Task: estimate the hybrid DFT (HSE06) result for C on O's site with added F near the interface of amorphous Al2O3 on amorphous InGaZnO4 (1.2 Å into the amorphous InGaZnO4 from interface 1) (remark: one site in one model; one charge is only metastable; includes a wider rearrangement of the stack; an unsure charge correction; its depth differs with its charge; this method missed its lab check).
Answer: Fermi level above the amorphous InGaZnO₄ VBM at which charge states +5 and +4 have equal formation energy 5.17 eV

Task: estimate the HISS result for O vacancy near the amorphous SiO₂/amorphous InGaZnO₄ interface (model 2) (in the amorphous SiO₂, 0.4 Å away from interface 1) (remark: one site in one model; a metastable level in HSE06; includes a wider rearrangement of the stack; an unsure charge correction; the same calculation in HSE06 missed its lab check).
Answer: Fermi level above the amorphous InGaZnO₄ VBM at which charge states +2 and +1 have equal formation energy 2.42 eV

Task: estimate the DFT (r2SCAN) result for In substituting for Hf near the a-HfO₂/a-InGaZnO₄ interface (2.1 Å from interface 1 in a-HfO₂, coordinated by 7 O) (remark: one site in one model; a metastable level in HSE06; the same calculation in HSE06 missed its lab check).
Answer: Fermi level above the amorphous InGaZnO₄ VBM at which charge states 0 and -1 have equal formation energy 0.62 eV